First-principles data

## MoBa$_{3}$O$_{6}$ (C2/m, No. 12), (010)-plane biaxial strain: +1%
r2SCAN+D3(BJ) results
remark: without LO-TO splitting
highest zone-center phonon: 759 cm-1